Calculated properties

compound; theory; interface energy [J/m²]
ZrNi–AlP(001) interface; r²SCAN; -0.33
PtSn₄–Ge(100) interface; r²SCAN; 0.62
Ta₅Si₃–CdSe(0001) interface; r²SCAN; 1.02
LuSi–Si(100) interface, with segregated Te; r²SCAN; 1.06